When tetragonal Pb3SnSeTe3 in P4/mmm is calculated with r2SCAN, the mean atomic volume is 33 Å^3/atom. When tetragonal MoAg8 in I4/mmm is calculated with r2SCAN, the electronic density of states near the Fermi level (within about 0.2 eV) is 0.344 states/eV per atom, the spin polarisation near the Fermi level is -16.11 % and the largest atomic spin magnetic moment is 3.160 μB. We ran r2SCAN+rVV10 on RuAl in P2/m and found that its electronic density of states near the Fermi level (within about 0.4 eV) is 0.740 states/eV per atom. When cubic GeF4 in I-43m is calculated with rVV10 (remark: without LO-TO splitting), the ω_max(Γ) is 699 cm^-1. When orthorhombic BiPO4 in Cmcm is calculated with HSE06, the theoretical direct band gap is 5.503 eV. We ran HSE06 on zinc-blende SiGe (under 3 GPa pressure) and found that its theoretical Eg is 1.1 eV. When Si0.5Ge0.5 (alloy, amorphous) is measured, the optical gap is 1.45 eV (film, hydrogenated a-Si,Ge:H, about 50 at.% Ge, glow discharge, Tauc plot). When triclinic InSe3 in P1 is calculated with HSE06+D3(BJ), the E_f is -0.3 eV/atom. We ran PBEsol on tetragonal V2ZnCu in P4mm and found that its lowest zone-center optical phonon frequency (negative if imaginary) is 175.0 cm^-1. We ran PBEsol on rhombohedral MgSe in R3m (under uniaxial strain of +1.6% in the [1-100] direction) and found that its theoretical Eg is 2.5 eV. In experiments on unstrained MgSe (zinc blende, F-43m), the band gap is 4.05 eV (300 K). When trigonal InAl5As3Bi3 in P3m1 is calculated with LAK, the theoretical Eg is 0.0 eV. We ran PBEsol on tetragonal Mg2Cd3Se5 in I-4m2 ((001) biaxial strain, ε = +1%) and found that its E(ε) − E(0) is 0.698 meV atom⁻¹ and its mean in-plane stress σ∥ (positive = tensile) is 0.406 GPa. We ran HSE12 on Ag2B in Pnnm (on the lattice of Pt2B) and found that its electronic density of states near the Fermi level (within about 0.2 eV) is 0.408 states/eV per atom. When Li2InAlSeS3 in P1 (+1.6% biaxial strain in the (001) plane, other dimensions held) is calculated with HSE06, the theoretical direct band gap is 3.688 eV, the E(ε) − E(0) is 2.943 meV atom⁻¹ and the mean in-plane stress σ∥ (positive = tensile) is 1.288 GPa. When hexagonal ScPtNiGa in P-6m2 is calculated with PET-OMat-S (machine-learned potential) (remark: without LO-TO splitting), the ω_max(Γ) is 252 cm^-1. When cubic MgTe in Fm-3m is calculated with BLYP (remark: doubtful: it includes the strain energy of another functional's geometry), the energy difference ΔE with respect to the R3m phase is 210.9 meV atom⁻¹. When orthorhombic Ga3SbNAs3 in Amm2 (in the unit cell of Ga3AlNAs3) is calculated with r2SCAN, the lowest zone-center optical phonon frequency (negative if imaginary) is 41.73 cm^-1.